Computed values

crystal, symmetry, method, result
ordered AgI0.25Br0.5Cl0.25, #121, r2SCAN+rVV10, mean atomic volume 29.8 Å³ per atom
TlMnTc2O8, #12, r2SCAN, local magnetic moment on Mn 3.84 μ_B; local magnetic moment on Tc -0.11 μ_B
Ca2CoC, I-42d, r2SCAN, g(E_F) 0.12 per eV per atom
Ti12Zn3Ga, P4/mmm, r2SCAN, g(E_F) 0.87 per eV per atom
Nb3Ru, #123, r2SCAN, elastic constant C11 319 GPa; elastic constant C12 198 GPa; elastic constant C13 131 GPa; elastic constant C33 383 GPa; elastic constant C44 63.7 GPa; elastic constant C66 133 GPa
SrAgAu2Ga2, #164, r2SCAN, V_zz at the Sr nucleus -1.74 ×10²¹ V/m²; η_Q(Sr) 0.00; Sr quadrupolar coupling magnitude 12.9 MHz; max. NQR freq. (Sr) 2.14 MHz; V_zz at the Ag nucleus 3.71 ×10²¹ V/m²; η_Q(Ag) 0.00
La2CoZnN, #123, r2SCAN, mean La Bader volume 22.9 Å³; mean Co Bader volume 17.5 Å³; mean Zn Bader volume 26.2 Å³; mean N Bader volume 12.5 Å³
CmRhIr, #74, r2SCAN, absorption cross section per unit volume of a small sphere in water from 400 to 700 nm 13 μm²/μm³; absorption cross section per unit volume of a small sphere in water from 700 to 1350 nm 2.9 μm²/μm³
K2(H6TeO6)(SeO4), C2/c, r2SCAN, V_zz at the K nucleus 0.95 ×10²¹ V/m²; η_Q(K) 0.37; K quadrupolar coupling magnitude 1.38 MHz; max. NQR freq. (K) 0.707 MHz; V_zz at the Te nucleus -1.85 ×10²¹ V/m²; η_Q(Te) 0.93
ordered Cs0.5Na0.5N2, #141, r2SCAN, mean Bader charge on cesium atoms 0.77 e; mean Bader charge on sodium atoms 0.91 e; mean Bader charge on nitrogen atoms -0.42 e
Na3CeSc2S6, C2/m, r2SCAN shifted to the HSE06 gap, static index of refraction (electronic only) 2.12; ion-clamped dielectric constant 4.51; real part of the complex refractive index at 589 nm 2.20; long-wavelength birefringence 0.125; double refraction for 589 nm light 0.151; energy at which direct absorption first reaches 1 per micrometre 2.65 eV
Ti4SiB, #124, r2SCAN, titanium 3d occupation number per atom 2.9; E_F-referenced center of mass of the occupied Ti 3d partial DOS -1.15 eV; silicon 3p occupation number per atom 3.1; E_F-referenced center of mass of the occupied Si 3p partial DOS -3.31 eV; boron 2p occupation number per atom 2.7; E_F-referenced center of mass of the occupied B 2p partial DOS -2.29 eV